Cs5AtCl4 [I4/m] by DFT-HSE06 => calculated direct band gap 4.70 eV, calculated band gap including spin-orbit coupling 4.05 eV, calculated minimum direct band gap with spin-orbit coupling 4.05 eV